amorphous InGaZnO<sub>4</sub> generated with a cooling rate of 270 K/ps, O atom (neighbours Zn at 1.86 Å (which has 3 O), Ga at 1.92 Å (4 O), Zn at 2.14 Å (5 O), In at 2.27 Å (5 O); 3.47 Å from the defect) at an O vacancy (charge +2; the missing O was bonded to 1 In and 2 Zn; nearest metals Zn at 2.6 Å, Zn at 2.7 Å, In at 3.1 Å, Zn at 3.5 Å and Ga at 3.6 Å) by LAK with a full core hole on r2SCAN geometries (remark: such values missed their lab check; a learned potential made the glass; includes a lasting rearrangement of the glass) → shift in the O K-edge absorption threshold with respect to the same atom without the defect -0.17 eV, O K-edge absorption centroid shift relative to the same atom without the defect 0.07 eV